Calculated properties

In the lab, Mn2V2O7 (phase not stated) shows an ionisation energy of 5.5 eV (n-type film, UPS). When a (010)-oriented monoclinic manganese pyrovanadate surface (space group #12) (4.3 Å slab) is calculated with LDA, the valence band maximum below the vacuum level is 4.7 eV.
We ran MACE-MPA-0 (machine-learned potential) on a neutral zinc vacancy (V_Zn) (5-fold site) in tetragonal Zn4Th (space group #139) (biaxially strained by -1.5% in the (001) plane, supercell of 25 atoms, thorium-rich) and found that its E_f is 0.8 eV.
We ran PBE on a (10-11)-oriented rhombohedral GST124 surface (space group #166) (3.7 Å slab) and found that its surface energy σ is 0.3 J m-2.
When rhombohedral CdGeSe3 (space group #160) is calculated with PBE, the calculated electronic band gap is 0.0 eV.
We ran PBE on a neutral molybdenum vacancy (V_Mo) (site 2 of 2) in trigonal ordered W0.25Mo0.75N (space group #164) (vs. pure elements, 32 atoms/cell) (remark: doubtful: it includes the strain energy of another functional's geometry) and found that its E_f is -0.5 eV.
When an indium-for-tin substitution (In_Sn) in cubic PbSn3Se4 (space group #221) (site fraction 1/12) is calculated with LDA (remark: doubtful: it includes the strain energy of another functional's geometry), the ΔE_sub is 0.2 eV.
We ran PBEsol on GeSi2N4 (space group Pm) and found that its lattice parameter a is 7.782 angstrom, its b lattice parameter is 2.978 angstrom, its unit-cell parameter c is 7.798 angstrom, its density ρ is 3.912 g/cc, its average nearest-neighbour interatomic distance is 1.761 angstrom and its angle β between the conventional lattice vectors a and c is 119.8 degrees.
When Co (β (HCP), P63/mmc) is measured, the mean surface energy is 2.1 J/m². When a (10-10)-oriented hcp cobalt surface (space group #194) (13.0 Å slab) is calculated with PBEsol (remark: doubtful: it includes the strain energy of another functional's geometry), the surface energy σ is 3.3 J m-2.
When SiGe3N4O2 (space group P1) is calculated with PBEsol, the electron band mass is 0.38 m₀.
We ran PET-OMat-S+D3(BJ) (machine-learned potential) on the (111) surface of Cu2O (space group Pn-3m) (9.8 Å film) and found that its surface energy σ is 1.2 J m-2.
When a neutral sulfur vacancy (V_S) (next to 1 Nb and 2 W) in a sheet of WNbS4 (cell size N_atoms = 36) is calculated with PBE, the vacuum work function is 5.7 eV.
We ran PBEsol on LiCuBr2 (space group Pmn21) and found that its calculated width of the largest electronic gap close to E_F is 1.398 eV and its calculated HOMO-LUMO gap is 1.398 eV.